{"formula": "tetragonal CuGaZn", "sg": "P4/nmm, #129", "xc": "DFT (PBEsol)", "resistivity ρ at 300 K [μΩ·cm]": 6}
{"formula": "tetragonal LaRuCoAs₂", "sg": "I4̄m2, #119", "case": "in the SrRuCoAs₂ lattice", "xc": "DFT (r2SCAN)", "resistivity ρ at 300 K [μΩ·cm]": 40}